Al5P2As3 in I-4m2, tetragonal, under 1 GPa; WC; calculated smallest direct gap 1.400 eV
C4O2S4 in P21/c, monoclinic; HISS; calculated smallest direct gap 3.945 eV; hole mass (harmonic mean over directions) 3.984 m_e
Al6ScBN8 in P3m1, trigonal; HSE06; calculated smallest direct gap 4.341 eV; hole mass (harmonic mean over directions) 0.877 m_e
S (sulphur) in P3221, trigonal; HSE06+D3; calculated smallest direct gap 3.639 eV; hole mass (harmonic mean over directions) 1.645 m_e
Mg2SrBa3Si4O14 in Cm, monoclinic; HSE06; calculated smallest direct gap 6.431 eV
Y2CN2O2 in P63/mmc, hexagonal; PBEsol; calculated smallest direct gap 3.903 eV
Ge4RuP4 in P1, -0.75% uniaxial strain along [100]; B3LYP; calculated smallest direct gap 2.560 eV
Cd4SeTeS2 in Amm2, -0.8% biaxial strain in the (100) plane; GLLB-SC; calculated smallest direct gap 1.147 eV
H4SnNI3 in R3, rhombohedral; HSE06; calculated smallest direct gap 2.327 eV; hole mass (harmonic mean over directions) 0.362 m_e
ZnGa2AsPO7 in R3; sX-LDA; calculated smallest direct gap 3.806 eV
HfSnO4 in P-4m2, at 6 GPa; PBEsol+SOC; calculated smallest direct gap 2.228 eV
Hf2Sr3Se7 in I4/mmm, tetragonal, in the Ba3Hf2Se7 lattice; HSE06; calculated smallest direct gap 1.446 eV